Computed values

crystal  symmetry  system  theory  remark  result
polar orthorhombic hafnium oxide  Pca2₁  Y_Hf–Ta_Hf pair, charge +1, spin 1/2, about C1 symmetry, nucleus: Ta with 7 O at 1.92 to 2.25 Å, part of the defect, 4.84 Å from the atom with the most spin  DD-PBE0 on HSE06 geometries  transition-metal guests' couplings missed their lab check; the electron may be partly the host's own; the isotropic part lacks core polarization  anisotropic hf constant b(¹⁸¹Ta) (defined by A∥ = a + 2b) 0.17 MHz
amorphous In-Ga-Zn oxide (In:Ga:Zn = 1:1:4)  -  O atom (bonded to 1 In, 2 Ga and 1 Zn; 2.83 Å from the defect) at an O vacancy holding one H (charge -1; as H on metal; the missing O was bonded to 1 In and 2 Zn; nearest metals Zn at 1.6 Å, Zn at 1.8 Å, In at 1.8 Å, In at 2.8 Å and Zn at 2.8 Å)  HSE06 on r²SCAN geometries  such values missed their lab check; a learned potential made the glass; metals trap two of the electrons, and in HSE06 such forms are almost never as stable as charge +1  ¹⁷O C_Q 3.81 MHz
Si vacancy with added 2 H near the interface of pseudomorphic Si0.5Ge0.5 on Si(001)  -  d_int = 3.4 Å (in Si, from interface #1)  HSE06  one site in one model; one charge is only metastable; this method missed its lab check  thermodynamic charge transition level ε(-1/-2) referenced to the Si₀.₅Ge₀.₅ valence band maximum 0.79 eV
polar o-Hf₀.₅Zr₀.₅O₂ with 12.5% of the cations replaced by Ti  -  (001) film under -2% biaxial strain, one quasirandom Hf₁₄Zr₁₄Ti₄O₆₄ supercell, lowest of the unconstrained polarization-reversal paths found, 32 f.u. reversed  HSE06 on r²SCAN+rVV10 geometries  not checked against measurements; the path passes a structure below both polar states  polarization switching barrier 25.0 meV per formula unit
one Nb atom on free-standing 1H-MoS₂ single layer with one column of S (upper and lower) substituted by O  -  -  rev-vdW-DF2 on r²SCAN+rVV10 geometries  not checked against measurements; a trap on the path costs more to leave  cross-layer diffusion barrier starting at the landing site 2.02 eV
H interstitial (H_i) near the interface, o-Hf₀.₅Zr₀.₅O₂(100) on a-Al₂O₃  -  1.4 Å into the amorphous Al2O3 from interface 1, bonded to 1 O at charge +1, bonded to 1 Hf + 1 Zr at charge -1, Fermi level at the VBM of orthorhombic Hf0.5Zr0.5O2, against H2 molecules  HISS  one site in one model; its depth differs with its charge; not checked against measurements  formation energy of the +1 charge state -4.35 eV; formation energy of the -1 charge state 5.52 eV
the reaction CH3OH* → CH2OH* + H* on Ru(10-15) precovered with 1.2 chd per nm²  -  1.69 nm² cell, chd: 1,3-cyclohexadiene  optB88-vdW//rev-vdW-DF2  the same calculation in rev-vdW-DF2 missed its lab check on clean surfaces' barriers  E_TS − E_IS, with the adsorbed reactant as initial state 0.67 eV; reverse activation energy relative to the separately adsorbed products 0.90 eV
hydroxylated m-ZrO₂(1̄11) with 4.5 bridging OH per nm²  -  reaction O-H* + Sn(NMe2)4 → O-Sn(NMe2)3* + HNMe2 (first ligand exchange), periodic cell with a 1.33 nm² cross section  HSE06-D3(BJ)//r²SCAN+rVV10  -  lowest unoccupied eigenvalue of the final-state slab (E_vac = 0, any gas-phase product removed) -1.46 eV
CH₃CH₂I* dissociation to C₂H₅* + I* on Cl/Rh(111) with 6.0 Cl atoms/nm²  -  simulation cell of 1.01 nm² in the surface plane  RPBE//rev-vdW-DF2  any barrier to entering the layer is left out  transition-state energy relative to the gas-phase reactant 1.17 eV
paratellurite (tellurium dioxide)  -  Ca_Te  r²SCAN with HSE06 band edges  such peaks were too low in GaN  vertical emission energy for radiative electron capture by the 0 state 1.20 eV
intermediate in the aqueous cleavage of the Si-O bond of Si(OH)-O at a corner of the cube Si8O12, whose other corners bear H (a cluster model of SiO2) by HF2⁻  -  3 further explicit waters, etchant at 1 mol/L, associative path; at this point: adduct  B3LYP-D4/C-PCM  -  silicon–oxygen separation along the bond to the leaving group 1.679 Å; d(Si–F) of the new bond 1.748 Å; angle between the newly bound group and the leaving group at the reaction center 89 deg
gold  Fm3̄m  F interstitial at the (111) intrinsic stacking fault  r²SCAN (VASP)  not checked against measurements  segregation energy for the most stable site in the planar fault, with negative values meaning binding -0.020 eV